Calculated properties

| compound | space group | functional | volume [Å³/atom] |
|---|---|---|---|
| Mg3SSe2 | I-4m2 | GGA-PBEsol | 25 |